Calculated properties

At the r2SCAN+rVV10 level, the reaction H(g) → H(surface) on H-covered Nb(110) at a coverage of 13.0 H atoms/nm², starting from the clean surface (0.92 nm^2 surface supercell) (remark: this method missed its lab check) shows a mean differential reaction energy over the range from zero to this coverage of -3.39 eV.
At the RPBE//r2SCAN+rVV10 level, the reaction NH3(g) → N(surface) + 3/2 H2(g) on initially bare Rh(111), after adsorbing 16.1 N per nm² (0.75 nm² cell) (remark: r2SCAN+rVV10 missed its lab check; a rebuilt layer, which a real surface needn't reach; r2SCAN+rVV10's magnetism here may be an artefact) shows a mean differential reaction energy over the range from zero to this coverage of 1.72 eV.
At the r2SCAN+rVV10 level, the reaction H(surface) + 1/2 F2(g) → F(surface) + 1/2 H2(g) on 4H-SiC(000-1), with one H on each top C atom, after replacing 6.1 H per nm² by F (0.98 nm² cell) (remark: this method missed its lab check on metals; a rebuilt layer, which a real surface needn't reach; on the hexagonally stacked one of this polytype's two terraces) shows a mean differential reaction energy over the range from zero to this coverage of -2.27 eV.
According to RPBE//r2SCAN+rVV10, the reaction H2O(g) → O(surface) + H2(g) on O-covered Ag(100) at a coverage of 12.0 O atoms/nm², starting from the clean surface (1.33 nm^2 surface supercell) (remark: r2SCAN+rVV10 missed its lab check; a rebuilt layer, which a real surface needn't reach) has a mean differential reaction energy over the range from zero to this coverage of 2.31 eV.
At the HSE06//r2SCAN+rVV10 level, the reaction 1/2 O2(g) → O(surface) on Cl-terminated Ge(100)-(2×1) (one Cl on each dimer atom) after adsorption of 1.6 O per nm² (1.28 nm^2 surface supercell) (remark: r2SCAN+rVV10 missed its lab check on metals; a rebuilt layer, which a real surface needn't reach) shows a mean differential reaction energy over the range from zero to this coverage of -2.32 eV and a coverage-averaged reaction energy, 0.8 nm⁻² → this coverage of -2.31 eV.
At the r2SCAN+rVV10 level, the reaction HCl(g) → Cl(surface) + 1/2 H2(g) on initially bare Ir(100), after adsorbing 13.6 Cl per nm² (1.18 nm² cell) (remark: this method missed its lab check; a rebuilt layer, which a real surface needn't reach) shows a mean differential reaction energy over the range from zero to this coverage of -0.63 eV.
According to rev-vdW-DF2//r2SCAN+rVV10, the reaction HF(g) → HF(surface, split or whole) on diamond(111), with one H on each top C atom, after adsorbing 1.1 HF per nm² (0.88 nm^2 surface supercell) (remark: r2SCAN+rVV10 missed its lab check on metals; a rebuilt layer, which a real surface needn't reach; this coverage is unstable against its neighbours, or a lower structure was missed) has a mean differential reaction energy over the range from zero to this coverage of 2.67 eV.
According to rev-vdW-DF2//r2SCAN+rVV10, the reaction O(surface) + F2(g) → 2 F(surface) + 1/2 O2(g) on tetragonal SrTiO3(001) (TiO2 termination), clean at the outset, after O→F exchange of 0.8 O per nm² with 2 F per O removed (1.21 nm^2 surface supercell) (remark: not checked against measurements) has a mean differential reaction energy over the range from zero to this coverage of -5.35 eV.
At the r2SCAN+rVV10 level, the reaction N(surface) + 3/2 F2(g) → 3 F(surface) + 1/2 N2(g) on F-modified AlN(0001) surface (3 F per 4 top Al) after exchanging 4.0 N per nm² for 3 F each (1.00 nm^2 surface supercell) (remark: not checked against measurements; a rebuilt layer, which a real surface needn't reach; the polar slab has an unscreened field) shows a mean differential reaction energy over the range from zero to this coverage of -12.15 eV.
According to RPBE//r2SCAN+rVV10, the reaction F(g) → F(surface) on F-adsorbed ZrN(100) (θ = 2.4 F/nm², initially adsorbate-free surface) (0.84 nm^2 surface supercell) (remark: not checked against measurements) has a mean differential reaction energy over the range from zero to this coverage of -5.68 eV.
At the (RPA+rSE)@PBEsol//r2SCAN+rVV10 level, the reaction O(surface) + 2 HCl(g) → 2 Cl(surface) + H2O(g) on (0001) face of α-quartz (SiO2), originally adsorbate-free and capped by Si-O-Si bridges, with 7.0 × 10¹⁴ O atoms/cm² each replaced by 2 Cl (1.44 nm^2 surface supercell) (remark: not checked against measurements; a rebuilt layer, which a real surface needn't reach) shows a mean differential reaction energy over the range from zero to this coverage of 0.03 eV.
According to HSE06//r2SCAN+rVV10, the reaction OH(surface) + 1/2 Br2(g) → Br(surface) + 1/2 O2(g) + 1/2 H2(g) on hydroxylated rutile SnO2(110), with 4.7 terminal OH and 4.7 bridging OH per nm², after replacing 0.8 OH per nm² by Br (1.29 nm² cell) (remark: not checked against measurements; sensitive to the slab's thickness) has a mean differential reaction energy over the range from zero to this coverage of 1.59 eV.
According to RPBE//r2SCAN+rVV10, the reaction F(g) → F(surface) on monolayer F-terminated Si(111) (one F per top Si atom) after uptake of a further 10.4 F atoms per nm² (1.15 nm^2 surface supercell) (remark: r2SCAN+rVV10 missed its lab check on metals; a rebuilt layer, which a real surface needn't reach) has a mean differential reaction energy over the range from zero to this coverage of -4.56 eV.
At the RPBE//r2SCAN+rVV10 level, the reaction 1/2 F2(g) → F(surface) on initially bare W(100), after adsorbing 30.0 F per nm² (0.80 nm² cell) (remark: r2SCAN+rVV10 missed its lab check; a rebuilt layer, which a real surface needn't reach; r2SCAN+rVV10's magnetism here may be an artefact) shows a mean differential reaction energy over the range from zero to this coverage of -3.28 eV and a coverage-averaged reaction energy, 20.0 nm⁻² → this coverage of -2.84 eV.
According to r2SCAN+rVV10, the reaction 1/2 Cl2(g) → Cl(surface) on Cl-adsorbed GaAs(110) (θ = 3.0 Cl/nm², initially adsorbate-free surface) (1.35 nm^2 surface supercell) (remark: this method missed its lab check on metals; a rebuilt layer, which a real surface needn't reach) has a mean differential reaction energy over the range from zero to this coverage of -2.04 eV and a coverage-averaged reaction energy, 1.5 nm⁻² → this coverage of -2.38 eV.
At the HSE06//r2SCAN+rVV10 level, the reaction O(surface) + 1/2 S2(g) → S(surface) + 1/2 O2(g) on pristine a-Al2O3 after substitution of S for 7.2 O/nm² (1.11 nm^2 surface supercell) (remark: not checked against measurements; a rebuilt layer, which a real surface needn't reach; one patch of a glass that a learned potential made) shows a mean differential reaction energy over the range from zero to this coverage of 2.25 eV.